* pristine (100) facet of TiN, one impact of a neutral 5 eV Cl atom, 0° (normal) incidence, 1.08 Å from N at the surface top and 1.12 Å from Ti 0.2 Å below the top, 0 K, depth below the topmost host atom, negative for positions above it: r2SCAN molecular dynamics (remark: one trajectory, not a mean) kinetic energy of the slab (at 91.7 fs) 3.24 eV, kinetic energy of the slab (at 107.9 fs) 2.97 eV, kinetic energy of the slab (at 128.3 fs) 2.93 eV, kinetic energy of the slab (at 150.7 fs) 2.50 eV, kinetic energy of the slab (at 173.1 fs) 2.71 eV, kinetic energy of the slab (at 215.2 fs) 2.18 eV
* LiRh3 (space group No. 44), J ∥ [100] on (011), single crystal, Fuchs-Sondheimer-type diffuse surfaces with p = 0: r2SCAN + a Boltzmann size-effect model (remark: not checked against measurements; its bulk resistivity comes from a calculation that missed its lab check) square-wire resistivity at 295 K (5 nm wide) 12.0 μΩ cm, square-wire resistivity at 295 K (10 nm wide) 9.79 μΩ cm, square-wire resistivity at 295 K (20 nm wide) 8.62 μΩ cm
* CoSi2 grown by thermal ALD on Co/Si-terminated CoSi2(110) with sequential pulses of Co(Me-AMD)2 and then SiH2I2, doses: 10 Pa for 2 s then 100 Pa for 10 s, with 5 s purges, Me-amd: N,N'-dimethylacetamidinate: a mean-field microkinetic model on optB88-vdW//rev-vdW-DF2 (worse than guessing on published processes) (remark: this model missed its lab check; the model has no sink for the precursor's carbon, so any that stays limits growth; some by-products' volatility is assumed; no growth of CoSi2, with solid C favoured; that may be false, as this functional puts deposition too far uphill) net Co growth per cycle (200 °C) 0.11 atoms/nm², net Si growth per cycle (200 °C) 0.23 atoms/nm²
* bixbyite diindium trioxide, nearest-neighbor O_i–Sn_In pair, charge 0, spin 1/2, on the In site with 6 O at a mean 2.19 Å, about C1 symmetry, nucleus: O with 1 Sn at 2.08 Å, 2 In at 2.09 to 2.16 Å and 1 O at 2.14 Å, 2.14 Å from the atom with the most spin: HSE06 (remark: this charge is never the stable one) isotropic ¹⁷O hyperfine coupling a -75.4 MHz, axial ¹⁷O hyperfine coupling b (A∥ = a + 2b) -59.7 MHz, quadrupole coupling eQVzz/h of ¹⁷O -3.88 MHz, field-gradient asymmetry η 0.08, net spin on the atom (in its Voronoi cell) 0.356 electrons, net s spin on the atom (in its PAW sphere) 0.012 electrons
* reaction 5 TiCpCl3(g) + 21 SiH3Cl(g) → Ti5Si3(s) + 5 CpH(g) + 18 SiH2Cl2(g) + 11 H2(g): rev-vdW-DF2 (remark: this method missed its lab check, putting depositions too far uphill) electronic reaction energy 4.71 eV, reaction free energy with each gas at 1 bar (200 °C) 0.31 eV, reaction free energy with each gas at 1 bar (300 °C) -0.57 eV, reaction free energy with each gas at 1 bar (400 °C) -1.44 eV
* a-InZnO (In:Zn = 1:5), Zn atom (bonded to 4 O; 3.76 Å from the defect) at an O vacancy (charge 0; the missing O was bonded to 1 In and 3 Zn; nearest metals Zn at 1.7 Å, Zn at 1.9 Å, Zn at 2.0 Å, In at 2.6 Å and Zn at 3.1 Å): HSE06 on r2SCAN geometries (remark: such values missed their lab check; a learned potential made the glass; it may ionize in a larger cell) quadrupole coupling C_Q of ⁶⁷Zn 14.9 MHz
* an extra Ni atom in amorphous ZnSnO3, charge +2, mean over cells: r2SCAN+rVV10 on r2SCAN geometries (remark: not checked against measurements; a learned potential made the glass; a lower path may be missing) barrier to migrate 10 Å from its lowest site 1.94 eV
* ScAl7N8 (space group No. 8), Mn_Sc defect, atomically ordered alloy: r2SCAN with HSE06 band edges (remark: this method missed its lab check on levels) zero phonon line (hole capture at charge -1) 2.88 eV, relaxation energy (hole capture at charge -1) 0.70 eV, mean phonon energy (hole capture at charge -1) 76 meV, lower bound on the Huang Rhys factor (hole capture at charge -1) 9.3, classical barrier to nonradiative capture (hole capture at charge -1) 1.68 eV, emission width at 300 K (hole capture at charge -1) 0.57 eV
* the aqueous cleavage of the Si-O bond of Si(OH)2-O in the ring Si(OH)2O(SiH2O)4 (a cluster model of SiO2) by H3PO4 with H3O⁺, 3 further explicit waters, etchant at 1 mol/L, its parts already together, associative path: PBE0-D3(BJ)/SMD//B3LYP-D4 (remark: this method missed its lab check; the change with temperature is unreliable) log10 of the Eyring rate per bond in s⁻¹ (80 °C, 1 mol/L of preassociated etchant) 1.3, log10 of the Eyring rate per bond in s⁻¹ (160 °C, 1 mol/L of preassociated etchant) 1.2
* extra O atom at an interstitial site near the amorphous HfO2/amorphous In3GaZn2O8 interface, d = 0.3 Å from interface 2 (a-In3GaZn2O8 side), Hf_1In_1O_1 neighbour shell at q = 0, Hf_2In_1 at q = -2: HSE06 (remark: one site in one model) net spin moment (charge state 0) 0.00 μB, length of the O atom's shortest bond, to O (charge state 0) 1.440 Å, intrinsic atomic orbital (IAO) charge of the O atom (charge state 0) -0.43 e
* hydroxyl-covered monoclinic HfO2(-111) with OH densities of 2.3 nm⁻² (terminal) and 2.3 nm⁻² (bridging), surface O atom (bonded to H and 3 Hf; donating an H bond to Cl; 1.1 Å below the adsorbate-free surface's top heavy atom) beside reacted SiMe2Cl2 (split into C2H6ClSi (on Hf and O) and Cl (on Hf)), surface concentration Γ = 0.76 nm⁻²: HSE06 ΔSCF on r2SCAN+rVV10 geometries (remark: its lab check passed, but had no case like this; other products may be lower) core-level O 1s binding energy (from the vacuum level of the adsorbate-free surface, calibrated to one measured line) 536.90 eV, core-level O 1s binding-energy shift (relative to the substrate's own line) 1.70 eV
* a-GaZnO (Ga:Zn = 2:1), Ga atom (bonded to 4 O; 3.33 Å from the defect) at interstitial H (charge -1; as H on metal; nearest metals Ga at 1.6 Å, Zn at 2.5 Å, Zn at 3.0 Å, Zn at 3.1 Å and Zn at 3.2 Å): r²SCAN (remark: not checked against measurements; a learned potential made the glass; usually not the lowest form at this charge; without the cell's charged background, about 0.2 eV higher per unit of positive charge; with the core hole its sign may differ) initial-state Ga 1s binding-energy shift (relative to its element's mean in the defect-free film) 0.33 eV, initial-state Ga 1s binding-energy shift (relative to the same atom without the defect) 0.21 eV